First-principles data

product complex of the gas-phase reaction Hf(CH3O)(MeCp)2(CH3) + HOSiH2OSiH2OH → Hf(OSiH2OSiH2OH)(MeCp)2(CH3) + CH3OH, singlet; path: proton relay through the neighboring OH; second reactant: a molecular model of a pair of neighbouring silanols; surface modeled: silica | PBE0-D3(BJ)//ωB97X-D3(BJ) (remark: not checked against measurements) | ΔH(298 K) relative to separated reactants: -72.2 kJ/mol
reactant complex of the gas-phase oxidative addition Ir(MeCp) + H2S → IrH(MeCp)(SH), in the S = 1 spin state | r2SCAN-D4//ωB97X-D3(BJ) (remark: not checked against measurements; strong spin-orbit coupling is left out) | ΔH(298 K) relative to separated reactants: -173.4 kJ/mol
an intermediate of the gas-phase ligand exchange AlH(CH3)2 + Al(N(CH3)2)3 → Al(N(CH3)2)(CH3)2 + AlH(N(CH3)2)2, singlet, with both the old and the new bonds | ωB97M-V//ωB97X-D3(BJ) (remark: not checked against measurements) | ΔH(298 K) relative to separated reactants: -170.5 kJ/mol
product-side complex on the gas-phase ligand-exchange pathway from SiHCl$_{2}$CH$_{3}$ + Al(CH$_{3}$)$_{3}$ to SiCl$_{2}$(CH$_{3}$)$_{2}$ + AlH(CH$_{3}$)$_{2}$, singlet state | PBE0-D3(BJ)//ωB97X-D3(BJ) (remark: not checked against measurements) | ΔH(298 K) relative to separated reactants: -53.0 kJ/mol
oxidative-addition intermediate for Pt(CH$_{3}$)$_{2}$(g) + PH$_{3}$(g) → PtH(CH$_{3}$)$_{2}$(PH$_{2}$)(g), S = 0, new bonds formed and old bonds not yet broken | PW6B95-D3(BJ)//ωB97X-D3(BJ) (remark: not checked against measurements; strong spin-orbit coupling is left out) | ΔH(298 K) relative to separated reactants: -73.0 kJ/mol
exit-channel complex of the gas-phase reaction Pt(acac)2 + SiCl$_{4}$ → Pt(acac)Cl + SiCl$_{3}$OC(CH$_{3}$)(CHC(CH$_{3}$)(O)), singlet; acac: acetylacetonate | r2SCAN-D4//ωB97X-D3(BJ) (remark: not checked against measurements) | ΔH(298 K) relative to separated reactants: -14.1 kJ/mol
intermediate of the gas-phase reaction Ti(N(CH3)2)4 + Si(NH2)4 → Ti(N(CH3)2)3(NH2) + Si(NH2)3(N(CH3)2), singlet, with both the old and the new bonds; second reactant: a molecular model of an amino group; surface modeled: silicon nitride | PBE0-D3(BJ)//ωB97X-D3(BJ) (remark: not checked against measurements) | ΔH(298 K) relative to separated reactants: -9.4 kJ/mol
the reactant complex of the gas-phase ligand exchange WH2Cp2 + AlI3 → WHCp2I + AlHI2, singlet | ωB97M-V//ωB97X-D3(BJ) (remark: not checked against measurements) | ΔH(298 K) relative to separated reactants: -145.7 kJ/mol
oxidative-addition intermediate for CuI(g) + CH$_{4}$(g) → CuH(CH$_{3}$)I(g), S = 0, new bonds formed and old bonds not yet broken | PW6B95-D3(BJ)//ωB97X-D3(BJ) (remark: not checked against measurements) | ΔH(298 K) relative to separated reactants: -51.0 kJ/mol
product complex of the gas-phase protolysis Pt(CH3)3Cp + CH3OH → Pt(CH3O)(CH3)3 + CpH, singlet state | r2SCAN-D4//ωB97X-D3(BJ) (remark: not checked against measurements) | ΔH(298 K) relative to separated reactants: 49.5 kJ/mol
pre-reaction complex for the gas-phase abstraction reaction WO$_{2}$Cl$_{2}$ + SiCl$_{3}$ → WO$_{2}$Cl + SiCl$_{4}$, 2S+1 = 2 | PW6B95-D3(BJ)//ωB97X-D3(BJ) (remark: not checked against measurements; strong spin-orbit coupling is left out) | ΔH(298 K) relative to separated reactants: -17.6 kJ/mol
reactant complex of the gas-phase protolysis Al(CH3CH(CH3)O)(CH3)2 + HBr → Al(CH3)2Br + CH3CH(CH3)OH, singlet state | r2SCAN-D4//ωB97X-D3(BJ) (remark: not checked against measurements) | ΔH(298 K) relative to separated reactants: -35.8 kJ/mol
reactant complex of the gas-phase reaction Mo(MeCp)(CO)(NO) + C6H5OH → MoH(OC6H5)(MeCp)(CO)(NO), singlet; second reactant: a molecular model of a phenolic hydroxyl; surface modeled: an oxidised carbon mask, or a resist | r2SCAN-D4//ωB97X-D3(BJ) (remark: not checked against measurements) | ΔH(298 K) relative to separated reactants: -117.2 kJ/mol
post-reactive complex for HfI$_{4}$ + SiHCl$_{3}$ → Hf(SiCl$_{3}$)I$_{3}$ + HI (silylation, gas phase), singlet state | PW6B95-D3(BJ)//ωB97X-D3(BJ) (remark: not checked against measurements) | ΔH(298 K) relative to separated reactants: 133.7 kJ/mol
intermediate of the gas-phase ligand exchange Pt(CH3)2(cod) + SiH2I2 → Pt(CH3)(cod)I + SiH2ICH3, singlet, whose only reacting bonds are the old Pt-C and the new Pt-I; cod: 1,5-cyclooctadiene | ωB97M-V//ωB97X-D3(BJ) (remark: not checked against measurements) | ΔH(298 K) relative to separated reactants: -26.2 kJ/mol
the reactant complex of the gas-phase protolysis Al(C2H5)2I + HI → Al(C2H5)I2 + C2H6, singlet | PBE0-D3(BJ)//ωB97X-D3(BJ) (remark: not checked against measurements) | ΔH(298 K) relative to separated reactants: -29.1 kJ/mol
reactant complex of the gas-phase ligand exchange Rh(EtCp)(cod) + AlCl3 → Rh(cod)Cl + Al(EtCp)Cl2, singlet; cod: 1,5-cyclooctadiene | PBE0-D3(BJ)//ωB97X-D3(BJ) (remark: not checked against measurements) | ΔH(298 K) relative to separated reactants: -95.3 kJ/mol
the product complex of the gas-phase ligand exchange GeH4 + Al(CH3)2Cl → GeH3Cl + AlH(CH3)2, singlet | PW6B95-D3(BJ)//ωB97X-D3(BJ) (remark: not checked against measurements) | ΔH(298 K) relative to separated reactants: 66.7 kJ/mol
prereaction complex for the ligand exchange BCl(CH$_{3}$)$_{2}$(g) + Al(CH$_{3}$)$_{3}$(g) → B(CH$_{3}$)$_{3}$(g) + Al(CH$_{3}$)$_{2}$Cl(g), singlet state | PW6B95-D3(BJ)//ωB97X-D3(BJ) (remark: not checked against measurements) | ΔH(298 K) relative to separated reactants: -29.4 kJ/mol
intermediate in the gas-phase formation of TiBr$_{3}$Cl and TiBrCl$_{3}$ from TiBr$_{4}$ and TiCl$_{4}$ via ligand exchange, S = 0, new bonds formed and old bonds not yet broken | ωB97M-V//ωB97X-D3(BJ) (remark: not checked against measurements) | ΔH(298 K) relative to separated reactants: 27.8 kJ/mol
the reactant complex of the gas-phase protolysis MoO2F2 + (CH3)2NNH2 → MoO2(CH3N(CH3)NH)F + HF, singlet | ωB97M-V//ωB97X-D3(BJ) (remark: not checked against measurements) | ΔH(298 K) relative to separated reactants: -105.0 kJ/mol
reactant complex of the gas-phase protolysis MoH2(EtCp)2 + CH3OH → MoH2(CH3O)(EtCp) + EtCpH, singlet; EtCpH: 1-ethylcyclopentadiene | PW6B95-D3(BJ)//ωB97X-D3(BJ) (remark: not checked against measurements) | ΔH(298 K) relative to separated reactants: -27.6 kJ/mol
the product complex of the gas-phase abstraction WOF4 + SiH3 → WOF3 + SiH3F, doublet | PW6B95-D3(BJ)//ωB97X-D3(BJ) (remark: not checked against measurements; strong spin-orbit coupling is left out) | ΔH(298 K) relative to separated reactants: -142.7 kJ/mol
intermediate of the gas-phase ligand exchange Rh(C2H4)2(acac) + AlCl3 → Rh(C2H4)2Cl + Al(acac)Cl2, singlet, with both the old and the new bonds; acac: acetylacetonate | r2SCAN-D4//ωB97X-D3(BJ) (remark: not checked against measurements) | ΔH(298 K) relative to separated reactants: -136.6 kJ/mol
product complex of the gas-phase ligand exchange Ti(N(CH3)2)2Cl2 + Al(CH3)3 → Ti(N(CH3)2)2(CH3)Cl + Al(CH3)2Cl, singlet state | r2SCAN-D4//ωB97X-D3(BJ) (remark: not checked against measurements) | ΔH(298 K) relative to separated reactants: -91.4 kJ/mol
pre-reaction complex of the gas-phase protolysis Sn(CH$_{3}$O)$_{3}$(CH$_{3}$) + CH$_{3}$OH → Sn(CH$_{3}$O)$_{4}$ + CH$_{4}$, singlet state | ωB97M-V//ωB97X-D3(BJ) (remark: not checked against measurements) | ΔH(298 K) relative to separated reactants: -43.9 kJ/mol
product-side complex in the gas-phase protolytic ligand exchange NiClI + HI → NiI$_{2}$ + HCl, in the S = 1 spin state | r2SCAN-D4//ωB97X-D3(BJ) (remark: not checked against measurements) | ΔH(298 K) relative to separated reactants: -53.6 kJ/mol
reactant complex (RC) for Al(CH3)3 + (CH3)2NNH2 → Al(CH3N(CH3)NH)(CH3)2 + CH4 (protolysis, gas phase), singlet state | ωB97M-V//ωB97X-D3(BJ) (remark: not checked against measurements) | ΔH(298 K) relative to separated reactants: -113.0 kJ/mol
the reactant complex of the gas-phase protolysis AlF3 + CH3SH → Al(CH3S)F2 + HF, singlet | PW6B95-D3(BJ)//ωB97X-D3(BJ) (remark: not checked against measurements) | ΔH(298 K) relative to separated reactants: -106.3 kJ/mol
pre-reaction complex of the gas-phase protolysis MoF$_{5}$ + HCOOH → Mo(HCOO)F$_{4}$ + HF, 2S+1 = 2 | PBE0-D3(BJ)//ωB97X-D3(BJ) (remark: not checked against measurements) | ΔH(298 K) relative to separated reactants: -109.3 kJ/mol
the product complex of the gas-phase protolysis Ru(C2H5)Cp(CO)2 + CH3SH → Ru(C2H5)(CH3S)(CO)2 + CpH, singlet | PW6B95-D3(BJ)//ωB97X-D3(BJ) (remark: not checked against measurements) | ΔH(298 K) relative to separated reactants: 67.5 kJ/mol
prereaction complex for the ligand exchange ScCl$_{3}$(g) + BBr$_{3}$(g) → ScBrCl$_{2}$(g) + BBr$_{2}$Cl(g), singlet state | PBE0-D3(BJ)//ωB97X-D3(BJ) (remark: not checked against measurements) | ΔH(298 K) relative to separated reactants: -56.2 kJ/mol